Simulation summary

formula & space group & case & method & principal ¹⁷O hyperfine value (smallest in size) [MHz] & principal ¹⁷O hyperfine value (middle in size) [MHz] & principal ¹⁷O hyperfine value (largest in size) [MHz] & core-polarization part of the isotropic ¹⁷O hyperfine coupling [MHz] \\
\hline
baddeleyite (zirconium dioxide) & - & pair made of Ta replacing Zr and Hf replacing Zr (Ta$_\text{Zr}$–Hf$_\text{Zr}$), charge 0, spin 1/2, about C1 symmetry, nucleus: O with 1 Ta at 2.04 Å and 2 Zr at 2.05 to 2.18 Å, 2.04 Å from the atom with the most spin & hybrid DFT (HSE06) & -1.69 & 5.49 & 6.08 & 0.17 \\
MgO & Fm-3m & B on Mg's site next to a vacancy of O, charge 0, spin 1/2, about Cs symmetry, nucleus: O with 6 Mg at 2.05 to 2.12 Å, 4.18 Å from the atom with the most spin, mean of 2 alike & hybrid DFT (HSE06) & -19.9 & -20.0 & -26.6 & 1.37 \\